Computed values

RhCl(CO)2* + Al* → Rh(CO)2* + AlCl* on Rh(211) by RPBE//rev-vdW-DF2 (remark: a lower path, on which other bonds change too, may exist) -> activation energy relative to the separately adsorbed reactants 0.14 eV